Simulation summary

MgPt2Si2 [C2/m], (1 0 0) face, 9.9 Å thick
functional: r2SCAN-L
work function Φ: 4.19 eV

Ga5Al7 [C2/m], (1 0 0) face, 19.7 Å thick
functional: HSE06
work function Φ: 4.21 eV

Ir2Pt [I4/mmm], (1 0 0) face, 5.5 Å thick
functional: HSE06
work function Φ: 5.17 eV

Mg4Y5Zn [P4/mmm], (1 0 1) face, 10.8 Å thick
functional: HSE06
work function Φ: 3.19 eV

ytterbium trifluoride, (010) slab, approx. thickness 10 Å, Br instead of the outermost F
functional: PBEsol
remark: doubtful
work function Φ: 6.50 eV

ZrS, (100) film, about 9 Å thick, with Te for the outermost S
functional: AM05
work function Φ: 3.65 eV

WRu3 [I4/mmm], (1 0 0) face, 5.7 Å thick
functional: optB88-vdW
work function Φ: 5.00 eV

BaCa6 [R-3], (10-10) face, 4.7 Å thick
functional: r²SCAN
work function Φ: 2.69 eV